Computed values

r²SCAN+rVV10 on rev-vdW-DF2 geometries run on bare (111)-oriented iridium surface, ordered monolayer of the alkyne C6H10 (R-C≡CH → RCC* + ½ H2, R = butyl), 1-molecule cell, 5.24 molecules/nm² (remark: not checked against measurements; a thicker slab probably binds a little more strongly) finished: monolayer formation energy per molecule from the uncoated substrate and the vapor (negative values favorable) = -1.93 eV
hybrid DFT (HSE06) run on zinc-blende SiGe [F-43m], B on Ge's site next to interstitial F, an ordered alloy, charge -1, spin 1/2, about Cs symmetry, nucleus: F with 1 Si at 1.65 Å, part of the defect, 2.24 Å from the atom with the most spin (remark: this charge is never the stable one; probably depends on the cell's size; in a test radical the isotropic part was over 25% off the all-electron value) finished: ¹⁹F principal hyperfine coupling constant (smallest in magnitude) = 399 MHz, principal fluorine-19 hyperfine coupling of intermediate magnitude = 400 MHz, largest-magnitude principal value of the ¹⁹F hyperfine tensor = 462 MHz, core spin-polarization component of the ¹⁹F isotropic HFCC = -6.62 MHz
harmonic transition-state theory on optB88-vdW//rev-vdW-DF2 run on the reaction SiH2I2* → SiH2I* + I* on Si-terminated Mo3Si(110) precovered with 14.8 F per nm², 1.35 nm² cell (remark: the same calculation in rev-vdW-DF2 missed its lab check on clean surfaces' barriers; the layer has a lower arrangement that the search missed; the surface itself rearranges; counts from the reactant's rearranged layer; the top may be too high, as its layer is in a higher form than the reactant's; may include a further rebuilding of the surface; only an estimate, as no saddle converged) finished: log10 of the reactive uptake coefficient at 300 °C, excluding site blocking by the layer = -23.4
r²SCAN ΔSCF on HSE06 geometries run on SiO2/Si(001) stack (structure 3), added Cl atom (bonded to 1 Si at 2.03 Å; 5.5 Å into the amorphous SiO2 from the interface) at an O dangling bond (backed by one Si) with Cl in place of the O (charge 0; 5.5 Å into the amorphous SiO2 from the interface) in a stack (remark: atoms' shifts narrowly missed their lab check; one small model of the interface) finished: Cl 2p3/2 BE (vs. Si VBM, calibrated to one measured peak) = 199.82 eV
DFT (PBEsol) run on tetragonal (P42/nmc) Hf0.5Zr0.5O2 with uncompensated vacancies on 3.12% of the O sites, clamped to the polar phase's (001) plane at -2% biaxial strain, in its own lowest orientation, one quasi-random Hf16Zr16O62 cell (remark: not checked against measurements) finished: one third of the trace of the optical dielectric tensor = 5.91
G0W0@ωB97X-D3(BJ)//ωB97X-D3(BJ) run on gaseous GeCl3(OSiMe3), name: trichloro(trimethylsiloxy)germane finished: binding energy of occupied level 1, counted from the highest, with levels of like energy grouped = 11.0 eV, binding energy of occupied level 2, counted from the highest, with levels of like energy grouped = 12.1 eV, binding energy of occupied level 3, counted from the highest, with levels of like energy grouped = 12.6 eV, binding energy of occupied level 4, counted from the highest, with levels of like energy grouped = 12.9 eV, binding energy of occupied level 5, counted from the highest, with levels of like energy grouped = 13.9 eV, binding energy of occupied level 6, counted from the highest, with levels of like energy grouped = 14.2 eV
DFT (r2SCAN) run on N-terminated rock-salt TaN(111) / hcp Ru(0001) junction, stack order bottom → top, 3:4 coincidence-lattice match, strained by at most 0.2%, twist angle 30° between consecutive crystals' close-packed rows (remark: this method missed its lab check; an idealized interface; a layer is distorted or partly rebuilt; counted to the lower form of the bare face) finished: Ru-on-TaN work of adhesion = 2.52 J/m²
DFT (r2SCAN) run on Si segregated to the coincidence interface between Ir(111) and TiN(001), minimum-energy site, areal solute density 1/1.02 nm⁻², commensurate 16:11 surface cells, θ = 4.3°, ε(TiN) = 3.6%, 0.3% (remark: an idealized interface, with no sites tried inside the TiN) finished: shortest Si-Ir distance from the solute = 2.45 Å, shortest Si-Ti distance from the solute = 2.93 Å, shortest Si-N distance from the solute = 3.01 Å, Bader charge of solute Si = 1.07 e, Voronoi atomic volume of segregated Si = 14.0 Å³
DFT (r2SCAN) run on wurtzite AlN with Fe on 8.33% of the cation sites, stress-free, one quasi-random Al44Fe4N48 cell (remark: the same calculation in HSE06 missed its lab check) finished: calculated bandgap (counting any defect levels) = 1.5 eV
r²SCAN+rVV10 run on tetragonal P4mm PbZr0.5Ti0.5O3(001) ferroelectric capacitor with Pt(001) electrodes under short-circuit boundary conditions, 16 cation planes thick, ending in (Zr,Ti)O2 below and PbO above, ordered alloy, fcc Pt strained to fit the film, abrupt single-domain model, polarized toward the top interface, planes counted from the interface that the polarization points away from (remark: not checked against measurements) finished: plane-resolved DOS at E = EF in cation plane no. 7 = 6.8e-07 per eV per cation, plane-resolved DOS at E = EF in cation plane no. 8 = 1.1e-07 per eV per cation, plane-resolved DOS at E = EF in cation plane no. 9 = 6.1e-07 per eV per cation, plane-resolved DOS at E = EF in cation plane no. 10 = 8.7e-07 per eV per cation, plane-resolved DOS at E = EF in cation plane no. 11 = 1.1e-05 per eV per cation, plane-resolved DOS at E = EF in cation plane no. 12 = 2.9e-05 per eV per cation
RPBE + defect scattering theory run on CoSi2 [Fm-3m], Co-site vacancy next to interstitial Re, in a hole beside the vacant site (remark: not checked against measurements) finished: residual resistivity per atomic percent in the dilute limit = 22.7 μΩ cm per at.%
HSE06-D3(BJ)//r²SCAN+rVV10 run on hydroxylated anatase TiO2(001) (4.7 terminal OH nm⁻²), reaction OH* + N2H4 → NHNH2* + H2O (surface group's replacement), A = 1.28 nm² per surface cell (remark: not checked against measurements) finished: energy of adsorption before reaction, with negative values for bound states = -0.82 eV, net reaction energy including product desorption, from separated reactants to separated products = 0.34 eV, energy of reaction from isolated reactants to isolated products, at the best site identified = -0.04 eV, reaction energy excluding product desorption (separated reactants to adsorbed products) = -0.17 eV, E_des (product) = 0.51 eV
RPBE on r²SCAN geometries run on interstitially incorporated Au in amorphous Ru80P20, geometry-optimized from the largest cavities, site average (remark: not checked against measurements; a learned potential made the glass; other atoms move most in some hops) finished: solution energy at the easiest hop's saddle against bulk Au = 3.19 eV
HSE06 on r²SCAN geometries run on amorphous indium gallium zinc oxide with an atomic ratio of In:Ga:Zn = 1:4:1, O atom (bonded to 1 In and 2 Ga; 3.73 Å from the defect) at interstitial H (charge -1; as a hydroxyl; nearest metals Ga at 2.4 Å, In at 2.4 Å, Ga at 2.5 Å, Zn at 2.6 Å and Ga at 2.7 Å) (remark: such values missed their lab check; a learned potential made the glass; metals trap two of the electrons, and in HSE06 such forms are almost never as stable as charge +1) finished: ¹⁷O QCC (C_Q) = 6.19 MHz
r²SCAN+rVV10//rev-vdW-DF2 run on reaction Hf(CH3O)(MeCp)2(NH3)* → Hf(CH3OH)(MeCp)2(NH2)* on Hf/N-terminated HfN(100) (remark: the same calculation in rev-vdW-DF2 missed its lab check; the path's real top is probably higher; only an estimate, as no saddle converged) finished: Ea from the adsorbed reactant = 0.95 eV
HSE06 (relaxed in HSE06) + transition-state theory with r²SCAN prefactors run on V_O filled by two H in amorphous In-Zn-O, In:Zn = 1:5, per-site values, averaged (remark: a learned potential made the glass; not checked against measurements; in r2SCAN it would probably ionise first at some sites; a larger cell would probably lower r2SCAN's barrier at most sites) finished: lg of the lowest-barrier 2 metal–H → H2 rate in s⁻¹, 0 charge state, 100 °C = -4.6, lg of the lowest-barrier 2 metal–H → H2 rate in s⁻¹, 0 charge state, 250 °C = 0.6
hybrid DFT (HSE06) run on Ge dangling bond backed by Si_2Ge, with added H, in the interface region of SiO2 on a strain-relaxed Si0.5Ge0.5(001) substrate, 0.6 Å deep in Si0.5Ge0.5, measured from interface 2 (remark: one site in one model; a lower structure may be missing; this method missed its lab check) finished: hydrogen binding energy relative to the interstitial 8.6 Å inside Si0.5Ge0.5, with the Fermi level at the valence band maximum of Si0.5Ge0.5 (positive if bound) = 2.02 eV, E_bind(H) w.r.t. H_i 8.6 Å into Si0.5Ge0.5, positive if bound, EF = E_midgap of Si0.5Ge0.5 = 2.29 eV, binding energy (bound if positive) versus interstitial H at a depth of 8.6 Å in Si0.5Ge0.5, Fermi energy at the CBM of Si0.5Ge0.5 = 1.38 eV
DFT (r2SCAN) run on amorphous In-Ga-Zn oxide (In:Ga:Zn = 5:1:6), O atom (bonded to 2 In and 2 Zn; to 1 In and 2 Zn without the defect; 3.12 Å from the defect) at an O vacancy with one H 2.7 Å away (charge -1; as H on metal; the missing O was bonded to 1 In, 1 Ga and 1 Zn; the metals nearest to the vacant site are Ga at 1.6 Å, Zn at 1.7 Å, In at 2.3 Å, Zn at 3.2 Å and Zn at 3.7 Å) (remark: not checked against measurements; a learned potential made the glass; it may ionize in a larger cell; metals trap two of the electrons, and in HSE06 such forms are almost never as stable as charge +1; without the cell's charged background, about 0.2 eV higher per unit of positive charge; with the core hole its sign may differ) finished: initial-state O 1s core-level binding energy shift relative to the O average in the defect-free film = -0.06 eV, ΔEB(O 1s, initial state) with respect to the same site in the defect-free cell = 0.11 eV
r²SCAN+rVV10//rev-vdW-DF2 run on reaction Si2Cl6* → SiCl2SiCl3* + Cl* on Si-terminated NiSi2(111) precovered with 5.2 CO per nm², in-plane cell area 1.15 nm² (remark: the same calculation in rev-vdW-DF2 missed its lab check on clean surfaces' barriers; the surface itself rearranges) finished: Ea from the adsorbed reactant = 1.05 eV, Ea,app (from the gas-phase reactant) = 0.40 eV, ETS(covered) − ETS(clean), both relative to the gas phase = 0.11 eV
HSE06 on r²SCAN+rVV10 geometries run on polar orthorhombic (Pca21) ZrO2, film orientation (011), biaxial strain +2%, switching mode uniform, path via tetragonal (remark: not checked against measurements) finished: ferroelectric switching energy barrier = 41.9 meV per formula unit
hybrid DFT (HSE06) run on bixbyite In2O3 [Ia-3], N on O's site next to Si on In's site, in its lowest form at each charge (remark: an unsure charge correction; not checked against measurements) finished: V_rel (q = +3, EF = VBM) = 0.2 Å³, V_rel (q = +3, EF = CBM) = 18.1 Å³
r²SCAN + T-matrix and Boltzmann transport run on GaN, interstitial Fe, defect conc. 1E20/cm3, q = +2, 4 unpaired e⁻, directional avg., excl. free-carrier scattering (remark: this method missed its lab check on dopants that give free carriers; the defect's scattering is probably a little low; leaves out scattering by the defect's spin or reorientation) finished: κL (300 K, massless defect, IFC perturbation only) = 92.9 W/(m·K)
optB88-vdW//rev-vdW-DF2 run on SiH2Cl2 adsorbed on Ni-terminated δ-Ni2Si(100) (axes b < a < c) precovered with 5.7 CO per nm², in-plane cell area 1.05 nm² (remark: the same calculation in rev-vdW-DF2 missed its lab check on clean surfaces; the layer rearranges into a higher form than its reference, and a lower one may exist; an adsorbed state may be short-lived; it may split as it lands) finished: ΔE_ads relative to the clean surface (positive = weaker adsorption) = 0.47 eV
PBEsol on rescaled r²SCAN geometries run on NiSi [Pnma], freestanding 1.28 nm (100) film, 20-atomic-layer slab, Si-terminated on both sides, unrelaxed spacing of 0.87 Å to the subsurface Ni layer, ordered N adlayer of 5.4 atoms/nm² on the top surface (remark: partly reconstructed from the ideal cut; functionals differ widely on its moments) finished: maximum atomic magnetic moment = 0.00 μB
r²SCAN on HSE06 geometries run on 4H-SiC [P63mc], P on C's site next to P on Si's site, 4H polytype, charge +1, spin 1/2, on the hexagonal site of C and the quasi-cubic site of Si, about Cs symmetry, nucleus: P with 3 C at 1.79 to 1.80 Å and 1 P at 2.20 Å, part of the defect and with the most spin (remark: this charge is never the stable one; the isotropic part lacks core polarization) finished: isotropic ³¹P hyperfine coupling constant = 153 MHz, ³¹P anisotropic hyperfine coupling constant b (A∥ = a + 2b) = 90.2 MHz
DFT (PBEsol) run on NH2/NH-terminated β-Si3N4(0001) (6.0 NH2 nm⁻², 6.0 NH nm⁻²), band of the Si-N stretch of NH bonded to Hf and Si (one mode per cell) at the reacting site after the step N-Hf(NH2)(NEtMe)2* + NH3 → N-Hf(NH2)2(NEtMe)* + HNEtMe (earlier: Hf(NEtMe)4 binds at N-H and loses NEtMe as HNEtMe, then NH3 replaces the grafted group's NEtMe with NH2, releasing HNEtMe), in-plane cell area of 1.5 nm² (remark: not checked against measurements; the product may have lower forms) finished: infrared intensity per cell for polarization perpendicular to the surface = 55 km/mol
DFT (r2SCAN) run on tetragonal P42/nmc HfO2 with Sc and P substituting 6.25% and 6.25% of the cations, respectively, stress-free, Hf28Sc2P2O64 SQS supercell, one configuration (remark: the same calculation in r2SCAN+rVV10 missed its lab check; the tetragonal cell is distorted, and is tetragonal only on average; the cell is held, and may deform if free; linear only in small fields) finished: εr^S (static, mean) = 36.1, minimum principal value of the static relative permittivity tensor at fixed strain = 25.0, intermediate principal value of the clamped static dielectric tensor = 31.8, greatest principal value of the static relative permittivity tensor at zero strain change = 51.5
PW6B95-D3(BJ)//ωB97X-D3(BJ) run on gas-phase ligand-exchange intermediate (reactants ReF6 + BH3, products ReHF5 + BH2F), doublet, with both the old and the new bonds (remark: not checked against measurements; strong spin-orbit coupling is left out) finished: enthalpy change from the free reactants at 298 K = -62.6 kJ/mol
DFT (r2SCAN) run on initially clean Mo(110) with 7.2 N atoms added per nm², recoil ejection of MoN from the surface, MoN kicked as a unit along the outward surface normal, shared ligands included, bound by 10 Mo-Mo, 1 Mo-N and 2 N-Mo bonds, Mo 1.01 Å below the topmost atom, 0.84 nm² supercell, T = 0 K finished: average QTAIM charge of the Mo atoms directly bonded to it before the impulse = 0.28 e, average QTAIM charge of the N atoms directly bonded to it before the impulse = -1.09 e
rev-vdW-DF2//r²SCAN+rVV10 run on five-coordinate site of α-AlF3(01-12), reaction Al* + 3 F* + 2 PEt3(g) → Al vacancy + AlF3(PEt3)2(g) at a top Al atom (originally bonded to 5 F), surface area of 1.92 nm² per cell (remark: not checked against measurements) finished: overall reaction energy per removed atom = 2.58 eV
LAK on r²SCAN geometries run on amorphous indium gallium zinc oxide with an atomic ratio of In:Ga:Zn = 3:1:1, O atom (bonded to 2 In, 1 Ga and 1 Zn at 1.97 to 2.21 Å), quenched structure 8, no defects (remark: such values missed their lab check; a learned potential made the glass) finished: ¹⁷O QCC (C_Q) = -2.17 MHz
binary-encounter-Bethe (BEB) theory on Hartree-Fock orbitals with an ωB97M-V threshold run on gaseous GaCpMe, name: (cyclopentadienyl)(methyl)gallium (remark: this method missed its lab check) finished: peak value of the total electron ionisation cross-section Q_ion = 17.3 Å²